Simulation summary

## amorphous HfO2 with 6.7 OH per nm², Hf atom (bonded to 4 F, and to 3 O of the surface) of intact adsorbed HfF4, coverage 0.84 per nm²
r2SCAN on r2SCAN+rVV10 geometries results
remark: one small patch, and a learned potential made the glass
ground-state partial charge on Hf from Bader analysis: 2.75 e
Bader charge on Hf in the core-hole state, including the charge of the hole: 2.93 e
adsorbate Bader electron gain in the core-hole state (overstates charge transfer): 0.50